Formula	Space group	System	Method	Remark	Result
gas-phase reaction AlH3(NMe3) → AlH3 + NMe3	-	-	PBE0-D3(BJ)	-	Al-N bond length to the leaving ligand in the reactant 2.051 Å; total Wiberg-Mayer bond order to the leaving ligand 0.41; relaxed force constant of the dissociating bond 120 N/m; Bader charge of the leaving ligand in the reactant 0.00 e; electronic dissociation energy to unrelaxed fragments 169 kJ/mol
wurtzite AlN	No. 186	N–H defect pair (N_i–H_i), charge +1, spin 1/2, about C1 symmetry, nucleus: Al with 4 N at 1.84 to 1.88 Å, 1.86 Å from the atom with the most spin	r2SCAN on HSE06 geometries	-	aluminum-27 nuclear quadrupole coupling eQV_zz/h 7.46 MHz; atomic spin population (Voronoi partitioning) -0.003 electrons
gas-phase reaction SeCl(NCO) → SeCl + NCO	-	-	a collision-limit estimate on PBE0-D3(BJ)	not checked against measurements	log₁₀ of the upper-bound high-pressure-limit rate coefficient in s⁻¹ at 200 °C -10.2; log₁₀ of the upper-bound high-pressure-limit rate coefficient in s⁻¹ at 300 °C -5.5; log₁₀ of the upper-bound high-pressure-limit rate coefficient in s⁻¹ at 400 °C -2.1
the gas-phase ion-pair formation e⁻ + CH2FCF3 → CH2FCF2⁺ + F⁻ + e⁻	-	parent molecule: 1,1,1,2-tetrafluoroethane	CCSD(T)//ωB97X-D3(BJ)	not checked against measurements	Eth (thermochemical, 0 K) 10.37 eV
Ge–O bond cleavage in GeF3-OGe(OH)3 (a cluster model of GeO2) by HF together with H3O⁺ in aqueous solution	-	extra explicit H2O: 3, etchant: 1 mol/L, preassociated, mechanism: associative	ωB97M-V/C-PCM//B3LYP-D4	this method missed its lab check	Gibbs free energy barrier at 25 °C (largest rise from the reactants or any preceding minimum) 56.7 kJ/mol; log10 of the reaction rate per bond in 1/s from the Eyring equation at 25 °C with the preassociated etchant complex at 1 M 2.9
oxygen vacancy in amorphous In–Ga–Zn–O (In:Ga:Zn = 1:2:1)	-	realization no. 2 of the 171-atom cell	r2SCAN + transition-state theory	a learned potential made the glass; not checked against measurements; corrected for the glass's own relaxation	Ea(D) of the defect (q = +2, 100–400 °C) 1.20 eV; log10 D0 (cm²/s), q = +2, 100–400 °C -2.5
InGaZnO4	No. 10	O vacancy (V_O), ordered cation distribution, stable (not metastable) configuration for each charge state	HSE06	its two charges lie on unlike sites or axes; not checked against measurements	Fermi level above EV at which the stable charge state changes between +2 and 0, for a hydrostatic volume change of -1.5% 2.463 eV; Fermi level above EV at which the stable charge state changes between +2 and 0, for a hydrostatic volume change of +1.5% 2.682 eV; (+2/0) charge transition level above the VBM at -2% biaxial strain in the (001) plane 2.567 eV; (+2/0) charge transition level above the VBM at +2% biaxial strain in the (001) plane 2.587 eV; (+2/0) charge transition level above the VBM at -1% strain under uniaxial stress along [100] 2.550 eV; (+2/0) charge transition level above the VBM at +1% strain under uniaxial stress along [100] 2.587 eV
clean, atomically flat fcc Ir(311)	-	p(1×1) cell	PBEsol + Boltzmann transport	the same calculation in r2SCAN missed its lab check	1 − p, with p the Fuchs specularity parameter (0 for specular reflection) 0.710; resistivity increase due to surface scattering times film thickness, per surface, for thick films, averaged over the direction of current flow 5.11 μΩ cm nm; (ρ_film − ρ0)·t/2 for a thick film with two identical surfaces, j ∥ [01-1] 3.58 μΩ cm nm; (ρ_film − ρ0)·t/2 for a thick film with two identical surfaces, j ∥ [2-3-3] 6.64 μΩ cm nm; diffuse scattering fraction 1 - p before relaxation (0 for specular scattering) 0.712; slope of film resistivity versus inverse thickness per surface, thick-film limit, if surface scattering were fully diffuse 7.20 μΩ cm nm